Calculated properties

Task: estimate the r2SCAN meta-GGA result for cubic NiO(100) surface.
Answer: surface energy 1.13 J/m²

Q: What does r2SCAN+rVV10 give for Fe2 Mg2 Se5 (P2/c)?
A: The magnetic moment is 0.00 μB per atom.